Q: What does HISS give for an As dangling bond (backed by two Ga) with Se in place of the As near the interface of Al2O3 on As-terminated GaAs(001) (0.7 Å beneath the top (001) surface of GaAs, As-terminated, in contact with Al2O3, interface 1) (remark: one site in one model; shallow levels aren't counted; the carrier is trapped on other atoms nearby)?
A: The stable charge state at the VBM of GaAs is 2 e and the favored charge state under n-type-limit conditions, EF = EC of GaAs is 0.00 e.

Q: What does HISS give for V_As defect in the interface region of HfO2 on GaAs(110) (at 3.1 Å into GaAs off interface 1, the GaAs (110) upper face bordering HfO2, with bonds to 4 Ga) (remark: one site in one model; shallow levels aren't counted; the defect moves or rebonds away from this site)?
A: The stable charge state at the VBM of GaAs is 1 e and the favored charge state under n-type-limit conditions, EF = EC of GaAs is -3 e.